{"formula": "cyclo[C(CH3)CCCHCH(O)] adsorbed on Ir(100)", "xc": "rev-vdW-DF2", "d_min(C–Ir), adsorbate C to surface Ir [Å]": 2.06, "d_min(O–Ir), adsorbate O to surface Ir [Å]": 2.20, "d_max(C-C) within the adsorbate [Å]": 1.56, "carbon–oxygen bond length in the adsorbate [Å]": 1.50}